[DFT-LDA] Mg3RhPd2Ga3 (P-62m, #189), cadmium substituting for magnesium, 1 in 9: near-Fermi-level density of states (DOS, window half-width ≈ 0.4 eV) = 0.409 states/eV per atom
[TPSS] ordered Zr0.5Ti0.5TaN2 (Pmm2, #25), hafnium substituting for zirconium, under -1% of biaxial strain in the (001) plane (on the ordered crystal's own axes), 1 in 4: near-Fermi-level density of states (DOS, window half-width ≈ 0.4 eV) = 0.353 states/eV per atom
[r2SCAN+SOC] Ir7Zn (Fm-3m), neutral Zn vacancy, 32-atom cell: near-Fermi-level density of states (DOS, window half-width ≈ 0.4 eV) = 0.849 states/eV per atom
[DFT (PBEsol)] FeW3 (Fm-3m, #225), copper substituting for tungsten (next to 8 W), 1 in 24: near-Fermi-level density of states (DOS, window half-width ≈ 0.4 eV) = 0.739 states/eV per atom, spin polarization near the Fermi level = 27.32 %, total spin magnetic moment of the cell = 14.47 μB, highest spin magnetic moment among all atomic sites = 1.850 μB
[HSEsol] CuIn5 (I4/mcm, #140), iron substituting for copper, 1 in 4 (remark: doubtful): near-Fermi-level density of states (DOS, window half-width ≈ 0.4 eV) = 0.287 states/eV per atom
[HSE06 hybrid DFT] Y2RuNi3Ga4 (P-4m2, #115), neutral gallium vacancy defect (site 1 of 3), 30-atom cell: near-Fermi-level density of states (DOS, window half-width ≈ 0.4 eV) = 0.431 states/eV per atom
[BEEF-vdW] Al4Zr2C5 (R-3m, #166): near-Fermi-level density of states (DOS, window half-width ≈ 0.4 eV) = 0.172 states/eV per atom
[HISS] Nb7Mo5 (Cmmm), Ti substituting for Mo (next to 4 Mo and 4 Nb), 1 in 10: near-Fermi-level density of states (DOS, window half-width ≈ 0.4 eV) = 0.749 states/eV per atom
[DFT (PBEsol)] Ca2RuZn3 (R-3m, #166), neutral hydrogen in an interstitial position, 24-atom cell: near-Fermi-level density of states (DOS, window half-width ≈ 0.4 eV) = 0.494 states/eV per atom
[r2SCAN+rVV10] Y3ScO (R-3m, #166), carbon substituting for oxygen, 1 in 7: near-Fermi-level density of states (DOS, window half-width ≈ 0.4 eV) = 1.199 states/eV per atom
[DFT (PBEsol)] Ti7As2S2 (Imm2), O substituting for S, 1 in 6: near-Fermi-level density of states (DOS, window half-width ≈ 0.4 eV) = 0.662 states/eV per atom
[r2SCAN meta-GGA] Ti4NiAg (P4/mmm, #123): near-Fermi-level density of states (DOS, window half-width ≈ 0.4 eV) = 0.708 states/eV per atom, G_H = 55.99 GPa, E_Hill = 147.4 GPa, C11 = 226.7 GPa, C12 = 67.18 GPa, C13 = 114.3 GPa
[HSE06 hybrid DFT] Ti6Ga2N (P4/mmm, #123), silicon substituting for gallium, 1 in 8: near-Fermi-level density of states (DOS, window half-width ≈ 0.4 eV) = 0.588 states/eV per atom
[r2SCAN meta-GGA] Fe7Co5Ni2 (P4/mmm), Pt substituting for Fe (site 4 of 4), 14.3% Pt: near-Fermi-level density of states (DOS, window half-width ≈ 0.4 eV) = 0.479 states/eV per atom, spin polarization near the Fermi level = -41.70 %, total spin magnetic moment of the cell = 28.8 μB, highest spin magnetic moment among all atomic sites = 3.117 μB
[HSE06 hybrid DFT] LaRh2CoB (P4/mmm, #123): near-Fermi-level density of states (DOS, window half-width ≈ 0.4 eV) = 0.238 states/eV per atom, spin polarization near the Fermi level = -33.14 %, highest spin magnetic moment among all atomic sites = 1.632 μB
[DFT-LDA] dihafnium silicide (Hf2Si) (I4/mcm, #140): near-Fermi-level density of states (DOS, window half-width ≈ 0.4 eV) = 0.477 states/eV per atom
[r2SCAN meta-GGA] TaW4Mo3 (Pmmm, #47), rhenium substituting for molybdenum (site 1 of 2), 1 in 12: near-Fermi-level density of states (DOS, window half-width ≈ 0.4 eV) = 0.425 states/eV per atom
[DFT-LDA] vanadium disilicide (VSi2) (I4/mmm, #139), neutral silicon vacancy defect, 27-atom cell: near-Fermi-level density of states (DOS, window half-width ≈ 0.4 eV) = 0.573 states/eV per atom
[DFT (PBEsol)] FeRh2Al3 (P4/mmm, #123), neutral rhodium vacancy defect, 24-atom cell: near-Fermi-level density of states (DOS, window half-width ≈ 0.4 eV) = 0.555 states/eV per atom
[HSE06 hybrid DFT] Ge2Si5C (Cm, #8), boron substituting for silicon (site 4 of 5), 1 in 30: near-Fermi-level density of states (DOS, window half-width ≈ 0.4 eV) = 0.082 states/eV per atom
[DFT-LDA] ordered Ga0.5Al0.5As (Cm, #8): near-Fermi-level density of states (DOS, window half-width ≈ 0.4 eV) = 0.391 states/eV per atom
[DFT-LDA] RhPtGe (F-43m, #216): near-Fermi-level density of states (DOS, window half-width ≈ 0.4 eV) = 0.356 states/eV per atom
[r2SCAN meta-GGA] Sc2ZnGa (Fm-3m): near-Fermi-level density of states (DOS, window half-width ≈ 0.4 eV) = 0.582 states/eV per atom
[r2SCAN meta-GGA] Ag3Br4Cl (Cm, #8): near-Fermi-level density of states (DOS, window half-width ≈ 0.4 eV) = 0.413 states/eV per atom, alloy formation enthalpy from the C2/m parent compounds Ag3Cl5 and Ag3Br5 = 0.839 meV atom⁻¹